Simulation summary

HSE run on interstitial H near the interface of pseudomorphic Si on Si0.75Ge0.25(001), 6.8 Å into the Si from interface 1, bonded to 2 Si at charge +1, bonded to 1 Si at charge -1 (remark: one site in one model; a metastable level; its depth differs with its charge; this method missed its lab check; includes rebonding) finished: ET,vert(0→+1) − EV(Si0.75Ge0.25) = 0.65 eV, structural relaxation energy after vertical charging, q = 0 to q = +1 = 0.05 eV, offset ΔQ of the potential energy minima in the configuration coordinate diagram, +1/0 = 5.3 amu^½ Å
HSE run on near-interface Si vacancy in SiO2/Si0.75Ge0.25(001) with the Si0.75Ge0.25 strained to match Si, 7.8 Å into the Si0.75Ge0.25 from interface 1, at a site bonded to 1 Ge + 3 Si (remark: one site in one model; this method missed its lab check; includes rebonding) finished: ET,vert(-1→-2) − EV(Si0.75Ge0.25) = 1.03 eV, structural relaxation energy after vertical charging, q = -1 to q = -2 = 0.31 eV, ET,vert(-2→-1) − EV(Si0.75Ge0.25) = 0.59 eV, structural relaxation energy after vertical charging, q = -2 to q = -1 = 0.12 eV, offset ΔQ of the potential energy minima in the configuration coordinate diagram, -1/-2 = 4.3 amu^½ Å